r2SCAN predicts that the (0001) facet of barium zinc oxide (Ba3ZnO4) (space group R-3c) has a surface energy of 0.5 J/m2.
r2SCAN predicts that the (301) facet of TiAs12O20 (space group I23) (remark: perhaps lowered by a distortion) has a surface energy of 0.0 J/m2.
r2SCAN gives the (1-11) facet of Li2SbS3 (space group P-1) a surface energy of 0.3 J/m2.
r2SCAN gives the (100) surface of CaAl2Se2S2 (space group Ama2) a surface energy of 0.4 J/m2.
r2SCAN gives the (13-41) facet of Mn4Co3 intermetallic (space group R-3) a surface energy of 2.5 J/m2.
r2SCAN gives the (100) facet of copper magnesium oxide (CuMg3O4) (space group Pm-3m) a surface energy of 1.0 J/m2.
r2SCAN+rVV10 gives the (031) facet of tetraarsenic trisulfide (As4S3) (space group Pnma) a surface energy of 0.2 J/m2.
r2SCAN predicts that the (131) surface of Ti3AlO (space group Cmcm) has a surface energy of 2.0 J/m2.
r2SCAN predicts that the (111) surface of NbNi15Sb4 (space group P4/mmm) has a surface energy of 1.7 J/m2.
r2SCAN gives the (120) facet of Nd11Cu4In9 intermetallic (space group Cmmm) a surface energy of 1.1 J/m2.
r2SCAN+rVV10 gives the (110) facet of lanthanum palladium oxide (La2Pd2O5) (space group P4_2/m) a surface energy of 1.5 J/m2.
r2SCAN+rVV10 gives the (201) surface of Hf15SiO32 (space group P-4m2) a surface energy of 1.7 J/m2.
r2SCAN+rVV10 predicts that the (102) facet of chalcopyrite AIS has a surface energy of 0.6 J/m2.
r2SCAN predicts that the (001) surface of Na2ZrGe2O7 (space group P-1) has a surface energy of 1.0 J/m2.
r2SCAN gives the (11-20) facet of iron cobalt germanide (Fe6CoGe) (space group R3m) a surface energy of 2.2 J/m2.
r2SCAN gives the (01-15) facet of Y2CoRu3 intermetallic (space group R-3m) a surface energy of 1.9 J/m2.
r2SCAN+U gives the (31-1) facet of monoclinic double perovskite Sr2CrSbO6 (space group C2/m) a surface energy of 1.5 J/m2.
r2SCAN+rVV10 gives the (111) facet of C15H8O2NF3 (space group Cc) a surface energy of 0.1 J/m2.
r2SCAN gives the (0001) facet of sodium gallium phosphide (NaGaP) (space group P-3m1) a surface energy of 0.1 J/m2.
r2SCAN gives the (110) facet of lithium lanthanum nickel oxide (LiLa4NiO8) (space group Cmmm) a surface energy of 1.0 J/m2.
r2SCAN gives the (103) facet of Li2MgGeTe4 (space group I-4) a surface energy of 0.4 J/m2.
r2SCAN gives the (11-1) facet of potassium sodium aluminum oxide (K2NaAlO3) (space group C2/m) a surface energy of 0.4 J/m2.
r2SCAN+rVV10 gives the (201) surface of In2GeI8 (space group C2/m) a surface energy of 0.1 J/m2.
r2SCAN gives the (201) facet of magnesium zirconium oxide (MgZr4O9) (space group C2/m) (remark: may be polar) a surface energy of 1.4 J/m2.
r2SCAN predicts that the (131) facet of tantalum vanadium boride (Ta2V3B6) (space group Cmmm) has a surface energy of 3.0 J/m2.
r2SCAN predicts that the (2-1-13) facet of Co4GaSn3 intermetallic (space group R3) has a surface energy of 0.9 J/m2.
r2SCAN predicts that the (010) facet of Ag2BeSiS4 (space group Pc) has a surface energy of 0.3 J/m2.
r2SCAN gives the (310) facet of Ta4NiGa intermetallic (space group P4/nbm) (spin-restricted) a surface energy of 2.9 J/m2.
r2SCAN predicts that the (001) facet of copper cadmium gallium telluride (CuCd2GaTe4) (space group I-42m) has a surface energy of 0.4 J/m2.
r2SCAN gives the (130) surface of CoAlF5 (space group Immm) a surface energy of 0.7 J/m2.
r2SCAN+rVV10 gives the (11-2) facet of uzonite (tetraarsenic pentasulfide) a surface energy of 0.2 J/m2.
r2SCAN gives the (010) facet of sodium tin oxide (Na4SnO3) (space group Cc) a surface energy of 0.6 J/m2.